DFT results

| Formula | System | Functional | Remark | Result |
|---|---|---|---|---|
| amorphous InGaZnO4 (cooled at 270 K/ps) | In atom (bonded to 5 O at 2.00 to 2.48 Å), defect-free, quenched sample 6 | r2SCAN with semicore states | such values missed their lab check, which had only other elements; a learned potential made the glass | quadrupole coupling constant C_Q of ¹¹⁵In 384 MHz |
| a-SiO2 with OH coverage of 4.1 nm⁻² | C atom (in a molecule with no bond to the surface; bonded to 2 C and 2 Co) of intact adsorbed dicobalt hexacarbonyl tert-butylacetylene, coverage 0.69 per nm² | PBEsol ΔSCF on r2SCAN+rVV10 geometries | not checked against measurements; one small patch, and a learned potential made the glass; the surface is metastable, as it has a lower form | core-level C 1s binding-energy shift (relative to C bonded to 2 C and 2 Co in gaseous CCTBA) -0.65 eV |